Within HSE06, Cs4BeAs2 [#166] is found to have a bulk modulus of 13 GPa. Within PBEsol, RbBeAs [#187] is found to have a bulk modulus of 41 GPa.